When the reaction Zn* + 2 F* + Hdmae(g) → Zn vacancy + ZnF(dmae)(g) + HF(g) (dmae = 2-dimethylaminoethoxide) at a top Zn atom (originally bonded to 4 F and 1 O) on fluorinated wurtzite ZnO(10-10) with 11.9 F/nm² (1.34 nm² surface cell) is calculated with rev-vdW-DF2//r2SCAN+rVV10 (remark: r2SCAN+rVV10 missed its lab check on which materials etch; the surface is metastable, as it has a lower form), the energy of the overall reaction per atom removed is 1.95 eV.
We ran r2SCAN meta-GGA on wurtzite GaN alloyed with Sb at 8.33% of the cation sites (σ = 0, single SQS configuration, Ga44Sb4N48) (remark: not checked against measurements) and found that its c-axis longitudinal acoustic velocity with piezoelectric stiffening is 7.51 km s⁻¹.
We ran r2SCAN+rVV10//rev-vdW-DF2 on Ru(Me-amd)2(CO)2 adsorbed on Ru/Si-terminated CsCl-type RuSi(110) (Me-amd: N,N'-dimethylacetamidinate) (remark: the same calculation in rev-vdW-DF2 missed its lab check) and found that its adsorption energy E_ads (negative = bound) is -1.16 eV and its formation energy E_f with respect to solid ruthenium and gaseous CH4, NH3, H2O and H2 is 13.77 eV.
We ran rev-vdW-DF2 on an ordered monolayer of C6H6O (R-OH → RO* + ½ H2, R = phenyl) on clean copper (111) surface (molecules packed at 4.55 per nm², 2 to a cell) (remark: this kind of calculation missed its lab check) and found that its monolayer thickness (top atom of the uncoated surface to top atom of the molecules, excluding H) is 5.6 Å.